Calculated properties

Within DFT-r2SCAN, a H interstitial in BeAl2O4 (Fd-3m, cubic) is found to have a H binding energy (one added atom) of -3.71 eV, a relaxation volume of one H interstitial of 3.7 Å3 and a net cell magnetic moment change ΔM for one added H atom of 1 μ_B.
Interstitial H in Ca3In2Si3O12 (Ia-3d) was studied in DFT-r2SCAN, where its H binding energy (one added atom) equals -2.62 eV, its relaxation volume of one H interstitial equals 11.6 Å3 and its net cell magnetic moment change ΔM for one added H atom equals 1 μ_B.
Within DFT-r2SCAN, a H interstitial in Na6Zr14N21 (P-3, trigonal) is found to have a H binding energy (one added atom) of 1.86 eV, a relaxation volume of one H interstitial of -0.7 Å3 and a net cell magnetic moment change ΔM for one added H atom of 0.00 μ_B.
Interstitial H in TbMgPd (P-62m) was studied in DFT-r2SCAN (remark: 4f moments left out), where its H binding energy (one added atom) equals 0.42 eV, its relaxation volume of one H interstitial equals 3.2 Å3 and its net cell magnetic moment change ΔM for one added H atom equals 0.00 μ_B.
Interstitial H in CoNi6Ge (Fm-3m) was studied in DFT-r2SCAN, where its H binding energy (one added atom) equals -0.02 eV, its relaxation volume of one H interstitial equals 2.1 Å3, its net cell magnetic moment change ΔM for one added H atom equals -0.52 μ_B and its drop in the cell's total magnetization with one H atom added equals 0.52 μ_B.
A H interstitial in WNiB (C2/m, monoclinic) was studied in DFT-r2SCAN, where its H binding energy (one added atom) equals -0.56 eV, its relaxation volume of one H interstitial equals 2.9 Å3 and its net cell magnetic moment change ΔM for one added H atom equals 0.00 μ_B.
A H interstitial in Gd2Si2O7 (Pnma, orthorhombic) was studied in DFT-r2SCAN, where its H binding energy (one added atom) equals -2.42 eV, its relaxation volume of one H interstitial equals 1.3 Å3 and its net cell magnetic moment change ΔM for one added H atom equals 1 μ_B.
Within DFT-r2SCAN, a H interstitial in Zn17Zr17TaN36 (Cm, monoclinic) is found to have a H binding energy (one added atom) of 2.16 eV, a relaxation volume of one H interstitial of 0.3 Å3 and a net cell magnetic moment change ΔM for one added H atom of 0.00 μ_B.
Interstitial H in Ni3Al2Si (P-3m1) was studied in DFT-PBEsol, where its H binding energy (one added atom) equals -0.81 eV, its relaxation volume of one H interstitial equals 3.8 Å3 and its net cell magnetic moment change ΔM for one added H atom equals 0.00 μ_B.
Within DFT-r2SCAN, a H interstitial in WReCo2P2 (Pmn2_1, orthorhombic) is found to have a H binding energy (one added atom) of -1.29 eV, a relaxation volume of one H interstitial of 3.0 Å3 and a net cell magnetic moment change ΔM for one added H atom of 0.66 μ_B.
A H interstitial in Sc2Ti5Al13 (P4/mmm, tetragonal) was studied in DFT-r2SCAN, where its H binding energy (one added atom) equals 0.98 eV, its relaxation volume of one H interstitial equals -0.5 Å3 and its net cell magnetic moment change ΔM for one added H atom equals 1.99 μ_B.
A H interstitial in Sc6Ti6Ta4C15 (Im-3m, cubic) was studied in DFT-r2SCAN, where its H binding energy (one added atom) equals 1.53 eV, its relaxation volume of one H interstitial equals -0.6 Å3 and its net cell magnetic moment change ΔM for one added H atom equals -0.79 μ_B.
Within r2SCAN+rVV10, a H interstitial in TbBiTe (P4/nmm, tetragonal) (remark: in a cell of 12 atoms) is found to have a H binding energy (one added atom) of -0.74 eV and a relaxation volume of one H interstitial of 4.4 Å3.
Within DFT-r2SCAN, a H interstitial in V2Pd (Fmmm, orthorhombic) (remark: in a cell of 12 atoms) is found to have a H binding energy (one added atom) of 0.41 eV and a relaxation volume of one H interstitial of 2.4 Å3.
Within BEEF-vdW, interstitial H in L12 ScGa3 (Pm-3m) is found to have a H binding energy (one added atom) of -0.97 eV, a relaxation volume of one H interstitial of 5.4 Å3 and a net cell magnetic moment change ΔM for one added H atom of 0.00 μ_B.
A H interstitial in LaIn3 (Pm-3m, cubic) was studied in MS2 (remark: in a cell of 8 atoms), where its H binding energy (one added atom) equals -0.34 eV and its relaxation volume of one H interstitial equals 5.2 Å3.
A H interstitial in Pd15ZnBi4 (P4/mmm, tetragonal) was studied in DFT-r2SCAN, where its H binding energy (one added atom) equals 0.01 eV, its relaxation volume of one H interstitial equals 2.2 Å3 and its net cell magnetic moment change ΔM for one added H atom equals 0.00 μ_B.
Within DFT-r2SCAN, a H interstitial in AlTi3N2 MAX phase is found to have a H binding energy (one added atom) of 0.05 eV, a relaxation volume of one H interstitial of 1.3 Å3 and a net cell magnetic moment change ΔM for one added H atom of 0.00 μ_B.
A H interstitial in Ni (Fm-3m, cubic) was studied in DFT-r2SCAN, where its H binding energy (one added atom) equals -0.22 eV, its relaxation volume of one H interstitial equals 2.1 Å3, its net cell magnetic moment change ΔM for one added H atom equals -0.63 μ_B and its drop in the cell's total magnetization with one H atom added equals 0.63 μ_B.
Within DFT-r2SCAN, a H interstitial in MgAl2SnAs4 (I-4, tetragonal) (remark: may include the filling of a band) is found to have a H binding energy (one added atom) of -1.54 eV.
Within DFT-r2SCAN, a H interstitial in MgHfAs2 (R-3m, rhombohedral) is found to have a H binding energy (one added atom) of -0.87 eV and a relaxation volume of one H interstitial of 1.2 Å3.
Within r2SCAN+rVV10, a H interstitial in LiBeSb (F-43m, cubic) is found to have a H binding energy (one added atom) of -1.24 eV, a relaxation volume of one H interstitial of 11.9 Å3 and a net cell magnetic moment change ΔM for one added H atom of 0.60 μ_B.
A H interstitial in half-Heusler LiMgSb (F-43m, cubic) was studied in r2SCAN+rVV10, where its H binding energy (one added atom) equals -1.81 eV, its relaxation volume of one H interstitial equals 7.3 Å3 and its net cell magnetic moment change ΔM for one added H atom equals 0.00 μ_B.
Within DFT-r2SCAN, a H interstitial in PrPd2Ga2 (P4/nmm, tetragonal) (remark: 4f moments left out) is found to have a H binding energy (one added atom) of -0.06 eV, a relaxation volume of one H interstitial of 2.6 Å3 and a net cell magnetic moment change ΔM for one added H atom of 0.00 μ_B.
A H interstitial in YCo2P2 (I4/mmm, tetragonal) was studied in DFT-r2SCAN (remark: in a cell of 40 atoms), where its H binding energy (one added atom) equals -0.97 eV and its relaxation volume of one H interstitial equals 3.4 Å3.
A H interstitial in hexagonal Be3N2 was studied in DFT-r2SCAN, where its H binding energy (one added atom) equals -3.58 eV, its relaxation volume of one H interstitial equals 2.5 Å3 and its net cell magnetic moment change ΔM for one added H atom equals 1 μ_B.
A H interstitial in Ni3BeSi2 (P2_12_12_1, orthorhombic) was studied in DFT-r2SCAN, where its H binding energy (one added atom) equals -1.06 eV, its relaxation volume of one H interstitial equals 3.2 Å3 and its net cell magnetic moment change ΔM for one added H atom equals 0.00 μ_B.
A H interstitial in Y3ScSb4 (Pm-3m, cubic) was studied in r2SCAN+rVV10, where its H binding energy (one added atom) equals -0.98 eV, its relaxation volume of one H interstitial equals 0.8 Å3 and its net cell magnetic moment change ΔM for one added H atom equals 0.00 μ_B.
Interstitial H in HfBeSi (P63/mmc) was studied in DFT-r2SCAN, where its H binding energy (one added atom) equals -0.67 eV, its relaxation volume of one H interstitial equals 1.1 Å3 and its net cell magnetic moment change ΔM for one added H atom equals 0.00 μ_B.
A H interstitial in Sm5Pt2Sb (I4/mcm, tetragonal) was studied in DFT-r2SCAN (remark: 4f moments left out), where its H binding energy (one added atom) equals 1.04 eV, its relaxation volume of one H interstitial equals 2.5 Å3 and its net cell magnetic moment change ΔM for one added H atom equals 0.00 μ_B.
Within DFT-r2SCAN, a H interstitial in W2Tc6ZnSi15 (I4mm, tetragonal) is found to have a H binding energy (one added atom) of -1.60 eV, a relaxation volume of one H interstitial of 4.3 Å3 and a net cell magnetic moment change ΔM for one added H atom of 0.00 μ_B.